First-principles data

MACE-MPA-0+D3(BJ) (machine-learned potential) gives a neutral N vacancy in AgNCO (Cmcm) (32-atom cell, from the pure elements) a formation energy of -1.6 eV.
WC predicts that a neutral O vacancy (site 1 of 3) in Ti4CO5 (P-1) (30-atom cell, from the pure elements) (remark: doubtful: it includes the strain energy of another functional's geometry) has a formation energy of 5.5 eV.
N12 predicts that neutral interstitial H (H_{i}) in PdV2 (Fd-3m) (supercell size: 24 atoms, chemical potential limit: V-rich) (remark: doubtful: it includes the strain energy of another functional's geometry) has a formation energy of 0.1 eV.
GGA-PBEsol gives neutral antisite Nb on the Sc sublattice (Nb_{Sc}) (site 2 of 2) in Nb2TaSc3C6 (C2/m) (vs. pure elements, 36 atoms/cell) a formation energy of -0.3 eV.
HSE gives a neutral native Pt interstitial (Pt_{i}) in PtZr6Ge2 (P31m) (vs. pure elements, 27 atoms/cell) (remark: doubtful: it includes the strain energy of another functional's geometry) a formation energy of -0.8 eV.
HSE gives a neutral Se vacancy (V_{Se}) (next to 1 Pt and 2 Sn) in a sheet of PtSn2S4Se2 (vs. pure elements, 27 atoms/cell) a formation energy of 1.4 eV.
vdW-DF-C09 predicts that neutral antisite Au on the Zn sublattice (Au_{Zn}) (10-fold site) in Zn5Au2Ca (Immm) (vs. pure elements, 24 atoms/cell) (remark: doubtful: it includes the strain energy of another functional's geometry) has a formation energy of -0.2 eV.
GGA-PBEsol predicts that a neutral Se-on-Te antisite (site 1 of 3) in SnGe3SeTe3 (Pm) (32-atom cell, from the pure elements) has a formation energy of -0.2 eV.
r²SCAN gives a neutral Co vacancy in TiCo (Pnma) (32-atom cell, Co-rich) a formation energy of 1.4 eV.
PET-OMAD-S (machine-learned potential) gives neutral interstitial Cu (Cu_{i}) in InScN2 (P1) (vs. pure elements, 24 atoms/cell) a formation energy of 2.1 eV.
GGA-PBEsol gives a neutral Pd vacancy (V_{Pd}) (site 3 of 7) in Ag3Pd13 (Amm2) (supercell size: 32 atoms, chemical potential limit: Pd-rich) a formation energy of 1.5 eV.
GGA-PBEsol predicts that a neutral Cd vacancy (V_{Cd}) (site 2 of 2) in ZnCdS2 (Pmm2) (vs. pure elements, 24 atoms/cell) (remark: doubtful) has a formation energy of 3.8 eV.